mBJ gives Al<sub>2</sub>Ga<sub>3</sub>Sc<sub>3</sub>N<sub>8</sub> [C2/m] a calculated largest spacing between adjacent energy levels near the Fermi level of 2.773 eV and a calculated energy gap between occupied and unoccupied states of 2.773 eV.

HSE06 gives H substituting for O (next to 1 Fe and 1 Hf) in HfFe<sub>2</sub>PbO<sub>6</sub> [Amm2] (16.7% H) (remark: not the ground state) a lattice parameter a of 6.924 Å, a lattice parameter b of 5.861 Å, a c-axis lattice parameter of 8.872 Å, an average of the 2 shortest interatomic distances from the doping site of 1.957 Å and a lattice volume change on a per-atom basis of 0.222 %.

r²SCAN predicts that the neutral Pt vacancy in In<sub>2</sub>PtRhBa [P4/nmm] (30-atom cell) has a density of states within about 0.4 eV of the Fermi energy of 0.487 states/eV per atom.

r²SCAN gives AlCo<sub>2</sub>Tb<sub>2</sub> [Immm] (remark: doubtful) a total magnetic moment per atom of 2.27 μ_B/atom.

PBEsol predicts that Pd<sub>2</sub>Co<sub>12</sub>RhCu [Imm2] has an average distance from Cu to its 12 nearest neighbors of 2.520 Å.

r²SCAN predicts that LaCsSTe [R3m] has a lattice parameter a of 4.529 Å and a c-axis lattice parameter of 25.63 Å.

HISS predicts that Au substituting for Zn in ZnN<sub>6</sub> [C2] (12.5% Au) (remark: doubtful: the cell isn't fully relaxed) has a calculated largest spacing between adjacent energy levels near the Fermi level of 2.378 eV, a calculated energy gap between occupied and unoccupied states of 2.217 eV, a net μ<sub>spin</sub> per cell of 1 μB and a largest atomic spin magnetic moment of 0.495 μB.

HISS predicts that a Rh<sub>6</sub>Ti<sub>2</sub>B(1 1 1) slab [Fm-3m] (18.0 Å film) has an electron work function of 5.14 eV.

HSE06 gives a MgSiO<sub>3</sub> post-perovskite(1 1 0) slab [Cmcm] (10.3 Å film) a surface energy γ of 1.46 J m⁻².

SevenNet-l3i5 (machine-learned potential) gives neutral O at an interstitial site in GaInSTe [P-6m2] (32-atom cell, from the pure elements) (remark: doubtful: it includes the strain energy of another functional's geometry) a defect formation energy of -0.62 eV.

r²SCAN gives a (110) film of MgSc3In2 (about 8 Å thick) a density of states within about 0.2 eV of the Fermi energy of 1.173 states/eV per atom.

HSE06 predicts that the neutral S vacancy (next to 3 La and 3 Y) in Y<sub>5</sub>La<sub>3</sub>S<sub>8</sub> [R-3m] (32-atom cell, from the pure elements) (remark: doubtful: it includes the strain energy of another functional's geometry) has a defect formation energy of 4.52 eV.

PBEsol predicts that Cl substituting for Te (next to 2 Be and 2 Zn) in BeZn3Te4 [P-4m2] (1 in 16) has a substitutional energy of 0.96 eV.

LDA gives Ga substituting for Si in BeSiSb2 [I-42d] (1 in 8) (remark: doubtful: it includes the strain energy of another functional's geometry) a substitutional energy of -0.27 eV.

r²SCAN gives a neutral Al-on-Ni antisite in NiCu2Al [I-4m2] (32-atom cell) a density of states within about 0.4 eV of the Fermi energy of 0.385 states/eV per atom.

HSE06 predicts that Sc<sub>3</sub>YGe<sub>8</sub> [C222] has a calculated band gap E<sub>g</sub> of 0.00 eV.

HSE06 predicts that As substituting for Te (site 2 of 2) in Cd<sub>2</sub>Mg<sub>2</sub>STe<sub>3</sub> [C2] (1 in 12) has a lattice parameter a of 13.96 Å, a lattice parameter b of 6.337 Å, a c-axis lattice parameter of 6.343 Å, an average of the 4 shortest interatomic distances from the doping site of 2.685 Å and a lattice volume change on a per-atom basis of -1.151 %.

DD-r2SCANH gives Sn<sub>2</sub>NiFeNb<sub>2</sub> [I-42d] a calculated band gap E<sub>g</sub> of 0.67 eV.

PBEsol gives neutral antisite Zr on the Hf sublattice in Bi<sub>4</sub>Zr<sub>3</sub>Hf [Pmmn] (32-atom cell, from the pure elements) a defect formation energy of -0.41 eV.

r²SCAN predicts that the neutral C vacancy (site 2 of 3) in VHf<sub>4</sub>C<sub>5</sub> [R-3m] (30-atom cell) has a density of states within about 0.4 eV of the Fermi energy of 0.205 states/eV per atom.

optB88-vdW predicts that Nb<sub>2</sub>TiSi<sub>6</sub> [C222] has a density of states within about 0.4 eV of the Fermi energy of 0.290 states/eV per atom.

SG4 predicts that a (001) film of CaInF6 (about 13 Å thick, with Cl for the outermost F) has an electron work function of 8.20 eV.

r²SCAN gives a neutral H interstitial in Ti3WMo2B4 [Amm2] (30-atom cell, from the pure elements) a defect formation energy of -0.04 eV.

HSE06 gives Al2CuPtRu2(0 1 0) surface [Cmmm, orthorhombic] (12.6 Å slab) a calculated band gap E<sub>g</sub> of 0.00 eV.

r²SCAN predicts that Zn substituting for In (site 3 of 3) in In6As5Sb [P-4m2] (16.7% Zn) has a lattice parameter a of 4.301 Å, a c-axis lattice parameter of 18.42 Å, an average of the 4 shortest interatomic distances from the doping site of 2.492 Å and a lattice volume change on a per-atom basis of -4.024 %.

HISS predicts that an Ag<sub>2</sub>MgGeSe<sub>4</sub>(1 0 0) slab [I-4] (14.8 Å film) has a calculated min. direct gap of 2.076 eV.

r²SCAN predicts that Fe substituting for Cu in NiAs-type CuSn (1 in 16) has a substitutional energy of 0.54 eV.

r²SCAN gives N substituting for S in In<sub>2</sub>Pd<sub>3</sub>S<sub>2</sub> [R-3m] (1 in 8) a substitutional energy of 2.48 eV.

vdW-DF2 gives LiSnBr3 [Cmc21] an electron band mass of 0.90 m₀.

PBEsol gives Ga<sub>3</sub>RuSr<sub>2</sub> [P6<sub>3</sub>/mmc] a C<sub>33</sub> of 162.1 GPa, a C<sub>44</sub> of 48.32 GPa, a VRH Poisson's ratio of 0.232, a longitudinal acoustic velocity (polycrystalline average) of 4.175 km/s, a S-wave velocity of the polycrystalline material of 2.467 km/s and an elastic Debye temperature θ<sub>D</sub> of 296.1 K.

HSE06 predicts that Bi substituting for P in Ca5SbP2 [Fmmm] (1 in 8) has a density of states within about 0.4 eV of the Fermi energy of 0.253 states/eV per atom.

vdW-DF-cx predicts that a two-dimensional crystal of SnHfS<sub>4</sub> [Pmc2<sub>1</sub>] (3 layers) has an EA of 6.20 eV.